First-principles data

α-cristobalite SiO₂(101) terminated by 4.9 non-geminal single silanol groups per nm², reaction O-Zr(C5H5)(NMe2)2* + O3 → O-Zr(NMe2)2(C5H5O3)* (oxidant's insertion; following O-H* + ZrCp(NMe2)3 → O-Zr(C5H5)(NMe2)2* + HNMe2; the grafted Zr is bonded to one O of the surface), slab model with a 1.63 nm² lateral cell by transition-state theory on HSE06-D3(BJ)//r2SCAN+rVV10 (remark: not checked against measurements; one determinant describes ozone poorly) -> decadic logarithm of the rate per available site in 1/s, from the gas phase over the barrier, at 1 Torr and 100 °C -2.3, decadic logarithm of the rate per available site in 1/s, from the gas phase over the barrier, at 1 Torr and 200 °C -1.6, decadic logarithm of the rate per available site in 1/s, from the gas phase over the barrier, at 1 Torr and 300 °C -1.1, decadic logarithm of the rate per available site in 1/s, from the gas phase over the barrier, at 1 Torr and 400 °C -0.8
otherwise H-saturated Si(001)(2×1) containing rebonded SB steps, reaction SiH4(g) → SiH3* + H* (dissociative adsorption) at the two atoms of the upper terrace's last dimer (bare Si and bare Si), slab model with a 4.73 nm² lateral cell by transition-state theory on RPBE//r2SCAN+rVV10 (remark: r2SCAN+rVV10 missed its lab check on barriers) -> decadic logarithm of the rate per available site in 1/s, from the gas phase over the barrier, at 1 Torr and 400 °C 0.0, decadic logarithm of the rate per available site in 1/s, from the gas phase over the barrier, at 1 Torr and 600 °C 0.6, decadic logarithm of the rate per available site in 1/s, from the gas phase over the barrier, at 1 Torr and 800 °C 1.1, decadic logarithm of the rate per available site in 1/s, from the gas phase over the barrier, at 1 Torr and 1000 °C 1.5
clean Si(001)-2×1, with one Ge atom just under the site, reaction PH3(g) → PH2* + H* (dissociative adsorption) at the two atoms of one dimer (bare Si and bare Si), 2.36 nm² cell by transition-state theory on rev-vdW-DF2//r2SCAN+rVV10 (remark: r2SCAN+rVV10 missed its lab check on barriers) -> decadic logarithm of the rate per available site in 1/s, from the gas phase over the barrier, at 1 Torr and 600 °C 4.7, decadic logarithm of the rate per available site in 1/s, from the gas phase over the barrier, at 1 Torr and 800 °C 4.3, decadic logarithm of the rate per available site in 1/s, from the gas phase over the barrier, at 1 Torr and 1000 °C 4.1, common logarithm of the rate constant in s⁻¹ for the adsorbed reactant to cross the barrier at 400 °C 7.9, common logarithm of the rate constant in s⁻¹ for the adsorbed reactant to cross the barrier at 600 °C 9.0, common logarithm of the rate constant in s⁻¹ for the adsorbed reactant to cross the barrier at 800 °C 9.7